Calculated properties

We ran HSE06@PBE on calcium zinc oxide (CaZn3O4) (space group #156) and found that its calculated E_g^dir is 2.275 eV.
When O6Si2Ti (space group #21) is calculated with HSEsol, the calculated E_g^dir is 6.080 eV.
We ran DFT (PBE) on Cd3SeTe2 (space group #119) and found that its calculated E_g^dir is 0.588 eV.
When a nanosheet of MoSSe is calculated with PBE0@PBE, the calculated E_g^dir is 2.712 eV.
When mercury cadmium sulfide (HgCdS2) (space group #156) (on the lattice of HgZnS2) is calculated with revPBE, the calculated E_g^dir is 0.554 eV.
When CaClF (space group #194) is calculated with DFT (r2SCAN), the calculated E_g^dir is 6.209 eV.
When monoclinic lanthanum orthoborate is calculated with mBJ, the calculated E_g^dir is 4.332 eV.
When barium strontium zirconium oxide (BaSrZr2O6) (space group #123) (+1.2% biaxial strain in the (001) plane) is calculated with DFT-LDA, the calculated E_g^dir is 3.290 eV.
When La2AlGaO6 (space group R-3) (at 10 GPa) is calculated with DFT (PBEsol), the calculated E_g^dir is 4.366 eV.
When Ba2Sb2O5 (space group P21/c) (+2% biaxial strain in the (001) plane) is calculated with DFT (PBE), the calculated E_g^dir is 1.830 eV.
We ran HSEsol on a sheet of SbInSeTe2 (on the lattice of SbBiSeTe2) and found that its calculated E_g^dir is 1.134 eV.
We ran PBE+D3(BJ) on 2H-stannic sulfide (space group #164) (+1.6% biaxial strain in the (0001) plane, other dimensions held) and found that its calculated E_g^dir is 1.414 eV. Measurements on unstrained SnS2 (CdI2 type (C6), P-3m1) find a smallest direct gap of 2.88 eV (direct transition, optical absorption).
When strontium calcium hafnium oxide (SrCaHf2O6) (space group #225) is calculated with DFT (PBE), the calculated E_g^dir is 3.699 eV.
When barium metatitanate (space group #38) (-2.4% biaxial strain in the (001) plane) is calculated with PBE0, the calculated E_g^dir is 4.523 eV. In experiments on unstrained BaTiO3 (tetragonal, P4mm), the smallest direct gap is 3.05 eV (single crystal, 298 K, from k^2 extrapolation, optical absorption edge).
When sodium lithium niobium oxide (NaLiNb2O6) (space group #146) (+3% biaxial strain in the (11-20) plane) is calculated with HSE06@PBE, the calculated E_g^dir is 5.868 eV.
We ran DFT (PBE) on Al2AsGaP2 (space group #156) and found that its calculated E_g^dir is 1.532 eV.